Calculated properties

Compound, Symmetry, Functional, Result, expt.
Cu6ZnAl5, "Immm, orthorhombic", r²SCAN, density of states at the Fermi level 0.21 per eV per atom, -
Ba2Pd3Ga, "Cmcm, orthorhombic", r²SCAN, mean Bader basin volume V_Bader of Ba 28.6 Å^3; mean Bader basin volume V_Bader of Pd 27.7 Å^3; mean Bader basin volume V_Bader of Ga 17.4 Å^3, -
CaLa8Co2, "C2/m, monoclinic", r²SCAN, modulus of the cobalt nuclear quadrupole coupling e²Qq/h 104 MHz; highest nuclear quadrupole resonance frequency of cobalt 22.2 MHz, -
YZn2Ga2, I4/mmm, r²SCAN, C11 160 GPa; C12 42.1 GPa; C13 57.1 GPa; C33 159 GPa; C44 63.4 GPa; C66 51.6 GPa, -
MnS2, "C2/m, monoclinic", r2SCAN+rVV10, energy above hull (E_hull) 0.0 meV/atom; crystal binding energy relative to isolated atoms 4.00 eV atom⁻¹; density 3.57 g/cm3, "MnS2 (hauerite, Pa-3): density 3.46 g/cm³ (specific gravity)"
SrGeO3, "P212121, orthorhombic", r²SCAN, energy separation between the two highest valence bands 0.00 eV, -
Lu2CI2, "P-3m1, trigonal", r2SCAN shifted to the HSE06 gap + spin-orbit coupling, ordinary index no at 589 nm (E ⊥ c) 3.11; RI at 589 nm (along c) 2.93, -
Ba3Mn2ZrO9, "P63/mmc, hexagonal", r2SCAN+U, maximum spin moment within an atomic sphere 2.59 μB; energy by which the best altermagnetic configuration is favored over the best non-altermagnetic one -8.6 meV per magnetic atom, -
ordered Zr2.5Ti0.5Pd2, "P4/mmm, tetragonal", r²SCAN, electric field gradient Vzz at Ti 3.23 ×10²¹ V/m²; EFG asymmetry (Ti) 0.00; modulus of the titanium nuclear quadrupole coupling e²Qq/h 19.3 MHz; highest nuclear quadrupole resonance frequency of titanium 4.14 MHz, -
CaY2ScAs4, P2/m, r²SCAN, volume per atom 24.0 A^3/atom, -
Ni6Cu5Sb, "P2/m, monoclinic", r²SCAN, per-atom electron population of the occupied Sb(5p) states 3.6; occupied Sb 5p band center relative to the Fermi level -5.43 eV, -
MnPtSbO6, "Pc, monoclinic", r2SCAN+U, electron effective mass mn* (density of states) 1.5 m_e; effective density of states in the conduction band at 300 K 4.4e+19 cm^-3; CB1–CB2 separation within the CBM spin channel 0.33 eV; exchange splitting between the conduction band minima of the two spin channels 0.73 eV; effective hole mass 3.1 m_e; density-of-states mass md* for holes 6.8 m_e, -